Calculated properties

formula; space group; case; theory; remark; result
SnRh₂Y₃; -; (101) film, approximately 10 Å thick, indexed in the ordered unit cell, with Ir on the outermost Rh sites; HSEsol; -; D(E) averaged from about 0.2 eV below to about 0.2 eV above E_F 0.440 states/eV per atom
Hf₂Sc₇; P3̄1m; point defect Hᵢ (q = 0), in the scandium-rich limit, using a cell of 27 atoms; r2SCAN; -; E_form -0.9 eV
BiTl₅Se₄; C2/m; (0 1 0)-oriented surface, thickness t = 8.6 Å; HSE06; -; E_vac − E_CBM 3.4 eV
PdLaGe₂Si; I4mm; (1 0 0)-oriented surface, thickness t = 6.7 Å; r2SCAN; -; D(E) averaged from about 0.2 eV below to about 0.2 eV above E_F 0.574 states/eV per atom
ordered Mg₀.₅Hg₀.₂₅Zn₀.₂₅Te; P4̄m2; point defect Al_{Hg}, 1/4 substitution; r2SCAN; -; "calculated largest gap near E_F 1.446 eV; calculated HOMO-LUMO gap 0.000 eV"
CaCu6Sb4; P3; neutral Sb vacancy (9-fold site), 33-atom cell, from the pure elements; r2SCAN; -; E_form 1.1 eV
Pd5NiGeSi2; Amm2; -; MACE-MPA-0 (machine-learned potential); -; volume per atom 14 Å3/atom
Al₂PtSrSi; I4mm; -; LDA; -; D(E) averaged from about 0.4 eV below to about 0.4 eV above E_F 0.352 states/eV per atom
KHS; R3m; (112̄0)-oriented surface, thickness t = 4.9 Å; HISS; -; IP 6.1 eV
CuAl3As2Se2; P-4m2; P substituting for As, 1 in 8; PBEsol; -; "calculated largest gap near E_F 0.977 eV; calculated HOMO-LUMO gap 0.977 eV"
Mo₃TaGe₄Si₄; Pm; point defect Ga_{Si} (next to 3 Ge, 3 Mo, 2 Si and 2 Ta), 1/8 substitution; HISS; -; D(E) averaged from about 0.4 eV below to about 0.4 eV above E_F 0.187 states/eV per atom
thortveitite-type In2Ge2O7; C2/m; Ag substituting for In, 1 in 6; rVV10; doubtful: it includes the strain energy of another functional's geometry; substitution energy E_sub 5.1 eV
Ga₃Ag₄MgSr₂; P4̄m2; point defect Mg_{Ga} (q = 0) (5-fold site), 30-atom supercell; HSE06; -; D(E) averaged from about 0.4 eV below to about 0.4 eV above E_F 0.423 states/eV per atom
Pt2Pd7; P-31m; neutral Pt vacancy, 27-atom cell; r2SCAN; -; "average outward displacement of the defect's nearest neighbors -0.051 Å; displacement d_max of the most displaced host atom 0.075 Å"
Sc3Pt2Sn3; P31m; neutral Sc interstitial, 24-atom cell; HSE06; -; D(E) averaged from about 0.4 eV below to about 0.4 eV above E_F 0.362 states/eV per atom
NiCo₂AgF₈; Cmmm; (0 1 0)-oriented surface, thickness t = 10.2 Å; r2SCAN+rVV10; not the ground state; vacuum work function 6.5 eV